DFT results

hydroxylated m-ZrO2(001) slab with 7.5 bridge-bonded OH per nm² of surface, surface Zr atom (bonded to 7 O; 1.5 Å below the surface's top heavy atom; one of 4 alike) by PBEsol ΔSCF on r2SCAN+rVV10 geometries (remark: its lab check passed, but had no case like this; its calibration, in a metal, may not carry over; less sure for a transition metal in a compound) → Zr 3d5/2 BE (vs. E_vac, one-point calibration to experiment) 186.38 eV